According to r2SCAN-D4/SMD//B3LYP-D4 with no outer waters, the aqueous conversion of [Sn(CH2N5)(OH)(H2O)2] (distorted seesaw, singlet, ligand bound by 1 ring N) to [Sn(CH3N5)(OH)2] (trigonal pyramidal, singlet, ligand bound by 1 ring N, protonated at ring N) (balanced by liquid water; ligand, in any protonation state: 5-aminotetrazolate) (remark: not checked against measurements) has a standard Gibbs free energy change at 25 °C of -13.5 kJ mol⁻¹.

At the DFT-r2SCAN level, Zr_Ta in TaSi₂ [P6₂22, #180] (rich limits from the elemental reference phases or the onset of spontaneous vacancy formation, neglecting secondary compound phases) (remark: not checked against measurements) shows a defect formation energy of dissolved Zr, Ta-rich chemical potentials, bulk Zr reference of -0.08 eV and a defect formation energy of dissolved Zr, Si-rich chemical potentials, bulk Zr reference of -1.46 eV.

According to HSE06-D3(BJ)//r2SCAN+rVV10, the reaction Sn* + 4 F* + CH3SH(g) → Sn vacancy + SnF3(SCH3)(g) + HF(g) at a top Sn atom (originally bonded to 6 F) on SnF4(001) (1.65 nm² cell) (remark: r2SCAN+rVV10 missed its lab check on which materials etch) has a net reaction energy per atom removed of 3.59 eV.

At the DD-PBE0 on r2SCAN+rVV10 geometries level, Mg/W-substituted CaTiO₃ in the perovskite structure (1 Ti-site Mg and 1 Ti-site W per 8 f.u.) (space group P1, fully optimized lattice, most stable atomic arrangement found) (remark: not checked against measurements) shows a computed electronic band gap of 3.45 eV.

According to TASK on r2SCAN geometries, GaP:Si (F-43m, [Si] = 1.5×10²¹ cm⁻³, 6.25% of the P sublattice) (periodic charge-neutral doping, pristine r2SCAN lattice constants, SOC not included) (remark: the same calculation in HSE06 missed its lab check) has an optical mass m_opt of the pristine host in the rigid-band approximation (RBA) at equivalent hole doping of 0.461 mₑ and an unscreened Drude plasma frequency of the pure host with equivalent rigid-band hole doping of 2.15 eV.

According to HSE06 ΔSCF on r2SCAN geometries, the (Mg_Ga–Hf_Ga) defect complex in monoclinic Ga₂O₃ (charge 0, on the Ga site with 6 O at 1.94 to 2.07 Å, atom: Hf with 6 O at 1.97 to 2.19 Å, part of the defect) (remark: such values missed their lab check, which had only other elements; the frozen core may make Hf's shifts 10 to 20% too large) has a Hf 4f core-level binding energy shift relative to substitutional Hf on the Ga site in charge state +1 of -0.54 eV.

According to r2SCAN ΔSCF on r2SCAN+rVV10 geometries, an F atom (bonded to Al of the surface; F-surface Al 1.66 Å) of the adsorbed product of the step WF5* → WF4* + F* (earlier: WF6 dissociates at its bond to F) on bare α-Al2O3(0001) (coverage 0.73 per nm²) (remark: its lab check passed, but had no case like this; the product may have lower forms) has a F 1s core ionization energy (relative to the vacuum level of the surface with no adsorbate, calibrated using one experimental peak) of 688.51 eV.

At the r2SCAN+rVV10 level, the band of the bend of OH bonded to Ga (2 modes per cell) at the reacting site before the step Ga-O-H* + HfCl4 → Ga-O-HfCl3* + HCl (earlier: GaMe3 binds at O-H and loses Me as CH4, then H2O replaces the grafted group's Me with OH, releasing CH4 (twice)) on α-cristobalite SiO₂(101) with a single-silanol density of 4.9 nm⁻² (slab model with a cell area of 1.6 nm²) (remark: such values missed their lab check in r2SCAN+rVV10) shows an intensity-weighted mean harmonic frequency of 887 cm^-1.

According to r2SCAN+rVV10, the reaction OH* + NH3 → NH2* + H2O (surface group's replacement) on hydroxylated monoclinic-phase HfO₂(1̄11) at 2.3 terminal plus 2.3 bridging OH per nm² (computational cell spanning 1.31 nm^2) has a computed band gap of the thin slab before the reaction step (surface states included) of 4.84 eV and a computed final-state band gap Eg of the thin slab (with surface states, without any gas-phase product) of 3.74 eV.

According to LAK on r2SCAN geometries, an O atom (bonded to 1 Ga and 3 Zn; 3.01 Å from the defect) at an O vacancy holding one H (charge +1; as H on metal; the missing O was bonded to 2 In, 1 Ga and 1 Zn; nearest metals Ga at 1.7 Å, In at 2.2 Å, In at 2.5 Å, Zn at 2.5 Å and Ga at 3.2 Å) in non-crystalline In–Ga–Zn oxide with [In]:[Ga]:[Zn] = 2:1:3 (remark: such values missed their lab check; a learned potential made the glass) has a NQCC C_Q for ¹⁷O of -3.34 MHz.

At the DFT-r2SCAN level, O-vacancy defect in a-Ga-Sn-Zn-O of metal composition Ga:Sn:Zn = 1:2:4 (atomic) (averaged over sites, EF = CBM, ½O₂ reference) (remark: a learned potential made the glass; not checked against measurements; some of its traps are shallow in r2SCAN, and may ionise in a larger cell) shows a defect formation energy E^f[X^q] for q = 0 of 3.57 eV.

According to DFT-r2SCAN, the nearest metal to an H on metal at interstitial H (charge -1) in In-Zn-O in the amorphous phase (In:Zn at. ratio 2:1) (remark: such values missed their lab check; a learned potential made the glass; some sites may ionize in a larger cell; some sites include a lasting rearrangement of the glass; most sites probably have a lower form) has an average magnitude of C_Q(⁶⁷Zn) over 16 such Zn sites of 18.9 MHz, a minimum magnitude of the ⁶⁷Zn quadrupolar coupling constant C_Q over 16 sites where that atom is Zn of 9.1 MHz, a ⁶⁷Zn NMR quadrupolar coupling magnitude abs(C_Q), highest of 16 Zn sites of 27.1 MHz, a site-to-site variation in the absolute ⁶⁷Zn quadrupole coupling constant C_Q (1σ, 16 zinc sites) of 4.4 MHz, a ⟨abs(C_Q)⟩ of ⁶⁷Zn over 11 sites bonded to 3 O and 1 H of 19.5 MHz and a ⟨abs(C_Q)⟩ of ⁶⁷Zn over 4 sites bonded to 4 O and 1 H of 17.1 MHz.

At the PBEsol on r2SCAN+rVV10 geometries level, a freestanding Hf₀.₅Zr₀.₅O₂ membrane with (001) faces and 6 cation layers, derived from the antipolar orthorhombic Pbca polymorph (indexed to a 10.0 × 5.2 × 5.1 Å unit cell, Hf and Zr on alternate planes, unpassivated slab, 2 Gd in place of Hf and 1 missing O per 53 Å² in-plane cell, dopants in the innermost layers) (remark: not checked against measurements; the doped film is only metastable; includes a rearrangement of a face) shows a solution energy with chemical potentials set by bixbyite-type Gd₂O₃ and m-HfO₂ of 0.242 eV per Gd and an absolute change on doping in the vacuum-level difference between the two faces of 0.46 eV.

At the DFT-HSE06 level, an undercoordinated C site (three Si neighbors, one dangling bond) to which F has been added near the boundary between SiO₂ and 4H-SiC(112̄0) (interface 2, 0.9 Å inside the 4H-SiC) (remark: one site in one model; a lower structure may be missing; the passivant doesn't stay bonded at the defect; the defect moves or rebonds away from this site; its rebonding leaves an atom further out short of a bond; its depth differs with its charge; this method missed its lab check) shows a thermodynamic transition level ε(-1/-2) relative to the 4H-SiC valence band maximum of 2.78 eV.

At the detailed balance with unit sticking on rev-vdW-DF2 level, AlF3 adsorbed on Al-terminated D023-ZrAl3(110) (remark: this method missed its lab check on binding energies) shows a common logarithm of the desorption rate coefficient k_des in s⁻¹ at 200 °C of -7.0, a common logarithm of the desorption rate coefficient k_des in s⁻¹ at 300 °C of -2.9 and a common logarithm of the desorption rate coefficient k_des in s⁻¹ at 400 °C of 0.0.

At the DFT-PBEsol level, a single Ag adatom on Ti(0001) under 3% of biaxial tension (remark: not checked against measurements) shows an activation energy for adatom hopping along the easiest direction of 0.053 eV.

At the TASK on r2SCAN geometries level, Te-substituted Si₃Ge (P-4m2, 1.04% of Si atoms replaced, dopant density 3.8×10²⁰ cm⁻³) (ordered alloy, periodic neutral dopants, 2Si+2Ge neighbor site, undoped r2SCAN lattice parameters, site sym. mm2, w/o SOC) (remark: the same calculation in HSE06 missed its lab check; another form is close in energy, and other methods may prefer it) shows a Drude effective mass in the c direction of the dopant-free host with the same number of electrons in rigid bands of 0.404 mₑ and a free-carrier optical mass for light polarized perpendicular to c (rigid-band host, equal electron concentration) of 0.450 mₑ.

At the RPBE on rescaled r2SCAN geometries level, an unsupported (100) film with a thickness of 1.83 nm, made of Al₂Sc [Fd3̄m, #227] (19-layer slab, Al-terminated on both sides) (remark: not checked against measurements) shows an E − E_bulk per atom (0 K, μ of excess atoms set to that of metallic Al) of 0.150 eV/atom and an excess energy normalised by nominal surface area (T = 0 K, extra atoms referred to aluminum metal) of 1.19 J/m^2.

At the DFT-r2SCAN level, RuSi [Pm-3m] (in uniaxial strain normal to (110), lateral lattice held) (remark: past the first instability in r2SCAN) shows a Cauchy stress at 27% tensile strain of 35.4 GPa.

According to r2SCAN+rVV10, a single H atom on free-standing monolayer 1H-MoS₂ with O substituting one S in the top layer (activated complex for permeation) has a perpendicular height above the median plane of the sheet of 1.20 Å, a Bader charge on H of -0.03 e, an atomic magnetic moment of H, integrated over the PAW sphere of 0.00 μ_B, a nearest-neighbour H(guest)–S(sheet) separation of 1.44 Å, a nearest-neighbour H(guest)–Mo(sheet) separation of 2.01 Å and a max. atomic displacement (sheet) of 0.21 Å.

At the harmonic transition-state theory on optB88-vdW//rev-vdW-DF2 level, the reaction SiH2I2* → SiHI2* + H* on Ni/Si-terminated NiSi(111) precovered with 1.9 dmap per nm² (1.54 nm² cell, dmap: 1-dimethylamino-2-propoxide) (remark: the same calculation in rev-vdW-DF2 missed its lab check on clean surfaces' barriers; the layer has a lower arrangement that the search missed) shows a log10 kf(200 °C) in s⁻¹ of 12.2, a log10 kf(300 °C) in s⁻¹ of 12.3, a log10 kf(400 °C) in s⁻¹ of 12.4 and a log10(sr) at 300 °C, with sr the reactive sticking coefficient without blocking by the layer of 0.0.

At the DFT-PBEsol level, Pca2₁ Hf₀.₂₅Zr₀.₇₅O₂ with 3.12% Si on the cation sites (zero stress, single Zr₂₄Hf₇SiO₆₄ SQS, homogeneous polarization switching via the tetragonal phase) (remark: the same calculation in r2SCAN+rVV10 missed its lab check; real films switch at far lower fields) shows an intrinsic Ec from the steepest slope of the path (forward) of 8.4 MV/cm and an intrinsic coercive field from the maximum slope of the switching path, backward of 7.7 MV/cm.

At the r2SCAN+rVV10 level, a neutral Zn atom on In's site in (111)B-oriented InAs with a clean 2×2 surface (1.92 nm² simulation cell) shows a mean Zn–host bond distance with Zn in the 2nd atomic layer of 2.44 Å, a mean length of the Zn atom's bonds to the host in the fourth atomic layer of 2.48 Å and an average Zn–host bond length for Zn in the sixth atomic layer of 2.45 Å.

According to DFT-HSE06, the (Si_La–N_O) defect complex in hexagonal La₂O₃ [P3̄m1, #164] (charge +3, spin 1/2, on the O site with 4 La at a mean 2.39 Å, about C1 symmetry, nucleus: N with 1 O at 1.36 Å, 1 Si at 1.82 Å and 2 La at 2.71 to 3.01 Å, part of the defect and with the most spin) has a smallest-magnitude principal value of the ¹⁴N hyperfine tensor of -3.93 MHz, an intermediate-magnitude principal value of the ¹⁴N hyperfine tensor of -5.86 MHz, a principal ¹⁴N hyperfine coupling constant of largest magnitude of 95.7 MHz and a core-polarization contribution to the ¹⁴N isotropic hyperfine coupling constant of -33.2 MHz.